Calculated properties

the study of a defect (r2SCAN+rVV10, against HSE06's band edges) run on BaLaH2OF (P4/nmm), K on Ba's site finished: dopant's formation energy in mid-gap = 1.63 eV
DFT-r2SCAN run on La3Cu5 (Pnma) finished: net moment = 0.0 μB/atom
DFT-r2SCAN run on Ga₂TiZn (P4/mmm) finished: shear modulus = 76 GPa, Young's modulus = 187 GPa
DFT-r2SCAN run on N₆TaY₅ (P6₃/mmc) finished: bulk modulus = 195 GPa
DFT-r2SCAN run on CsN₂Nb(100) surface (I-42d) finished: surface energy = 1.3 J/m2
r2SCANh run on Ge₇S₃₂SeSi₈ (P2) finished: density = 2.72 g/cm³
DFT-r2SCAN run on Pt₂Si₃ (P-4m2) finished: shear modulus = 46 GPa, Young's modulus = 125 GPa
DFT-r2SCAN run on KLi₅Nb₆O₁₂ (P6₃/mmc) finished: elongation of the equilibrium shape = 1, flatness of the equilibrium shape = 3.38, share of the equilibrium shape on its main form of face = 65 %, mean surface energy of the equilibrium shape = 0.89 J/m², formation energy of a 5 nm particle = -2.458 eV per atom, sphericity of the equilibrium shape = 0.69
RPBE run on In₁₂Mg₂PSn₁₀Te₂₃(103) surface (Imm2) (remark: relaxed again to a volume 9% larger than its try's) finished: adsorption energy of H by RPBE = -0.19 eV, adsorption energy of OH by RPBE = 0.38 eV, adsorption energy of H less that of OH by RPBE = -0.57 eV
DFT-r2SCAN run on CoPd₅Ti₂(111) surface (Pmmm) finished: work function = 4.5 eV
r2SCAN+rVV10 run on Al₂Ga₅InN₈ (I-4m2) finished: shear modulus = 103 GPa, Young's modulus = 263 GPa
DFT-HSE06 run on B₄CN₃Rb (Pccn) finished: computed band gap = 1.9 eV